Simulation summary

Formula, Space group, Functional, Formation energy [eV per atom]
Ta2Pd, "Fmmm, #69", r2SCAN, -0.2
Na2Li2PdO4, "C2/m, #12", r2SCAN, -1.4
Ba4GaI2Br, "P2/m, #10", r²SCAN+rVV10, -1.4
NbS2I2, P-1, r²SCAN+rVV10, -0.8
Yb2MgSe4, "Fd-3m, #227", r²SCAN+rVV10, -1.7
NiRh3Se8, C2/m, r²SCAN+rVV10, -0.4
W3PdB3, Cmcm, r2SCAN, -0.2
Sc3Mg2Cu3, "Immm, #71", r2SCAN, -0.2
PdBi, "P6_3/mmc, #194", r2SCAN, -0.3
C6H11NO2, "P2_1/c, #14", r²SCAN+rVV10, -0.4
Cr6Ni16Si7, Fm-3m, r2SCAN, -0.4
Zr5Ga3S, P63/mcm, r2SCAN, -0.9
RuRh2PtGa4, "R-3m, #166", r2SCAN, -0.6
C26H28CoN6O8, "P-1, #2", r²SCAN+rVV10, -0.3
Al6Am4O12Se, "I-43m, #217", r2SCAN, -3.1
Ni8Ge, "I4/mmm, #139", r2SCAN, -0.1
ScBeB4, "Pbam, #55", r2SCAN, -0.5
Ba2HfIrO6, "R-3m, #166", r2SCAN, -2.7
PtCuAl4, "P4/mmm, #123", r2SCAN, -0.6
NiPO4, "C2, #5", r²SCAN+U, -1.7
Y2Ag3ZnAl4, "P-4m2, #115", r2SCAN, -0.4
Tl3Cr2SbSe6, "C2/m, #12", r²SCAN+rVV10, -0.6
RbPdH3, P63/mmc, r2SCAN, -0.2
RbBr·H2O, "Pmma, #51", r²SCAN+rVV10, -1.4
Fe2Co, "Cmcm, #63", r2SCAN, -0.2
Ca2Zn3In, Cm, r2SCAN, -0.4
Sc5Fe2Cu, "I4/mcm, #140", r2SCAN, 0.0
La2Pd6Al, "R-3m, #166", r2SCAN, -0.9
Pd8Sn2P, "C2/m, #12", r2SCAN, -0.5
NbWNi14, P4/mmm, r2SCAN, -0.1
Ba3CaTi2O8, "P-3m1, #164", r2SCAN, -3.3
Ba2CuAu6Si, "R-3m, #166", r2SCAN, -0.5